Simulation summary

formula	system	theory	result
the gas-phase abstraction Co(tmeda)Cl2 + CH3 → Co(CH3N(CH2)CH2CH2N(CH3)CH3)Cl2 + CH4	tmeda: tetramethylethylenediamine	ωB97X-D3(BJ)	d(C–H) of the new bond in the second product 1.10 Å; BO_Mayer(C–H) of the new bond in product 2 1.00; Hirshfeld atomic charge of C in the second reaction product -0.17 e
reactant complex for gas-phase abstraction from Al(C2H5)3 by CF3 to give Al(CH3CH)(C2H5)2 and CHF3	in the doublet electronic state	ωB97X-D3(BJ)	r(C–H) of the scissile bond 1.10 Å; MBO of the C–H bond that breaks in the reaction 0.91; r(C–H) for the bond made in the reaction 3.05 Å; C-H MBO (bond formed on reaction) 0.00
reactant complex of the gas-phase abstraction Rh(Me-amd)(CO)2 + F → Rh(CH3NC(CH3)NCH2)(CO)2 + HF	doublet; Me-amd: N,N'-dimethylacetamidinate	ωB97X-D3(BJ)	r(C–H) of the scissile bond 1.10 Å; MBO of the C–H bond that breaks in the reaction 0.95; r(F–H) for the bond made in the reaction 2.70 Å; F-H MBO (bond formed on reaction) 0.00
the gas-phase abstraction Rh(EtCp)(cod) + H → Rh(cyclo[C(CHCH3)CHCHCHCH])(cod) + H2	cod: 1,5-cyclooctadiene	ωB97X-D3(BJ)	r(C–H) of the reacting bond in the first reactant 1.10 Å; Mayer bond order of the reacting C-H bond in the first reactant 0.93; Hirshfeld charge of Rh in the first reactant 0.35 e; partial charge on the reacting carbon atom of the first reactant (Hirshfeld) -0.07 e
reactant complex of the gas-phase abstraction Pt(MeCp)(CH3)3 + CF3 → Pt(MeCp)(CH2)(CH3)2 + CHF3	in the doublet electronic state	ωB97X-D3(BJ)	r(C–H) of the scissile bond 1.10 Å; MBO of the C–H bond that breaks in the reaction 0.95; r(C–H) for the bond made in the reaction 2.81 Å; C-H MBO (bond formed on reaction) 0.00
W(CH3)6 + H → W(CH2)(CH3)5 + H2 abstraction transition state in the gas phase	on the doublet surface	ωB97X-D3(BJ)	d(C–H) of the breaking bond 1.33 Å; Mayer bond order of the breaking C–H bond 0.49; forming H-H bond distance 0.97 Å; MBO of the forming H–H bond 0.43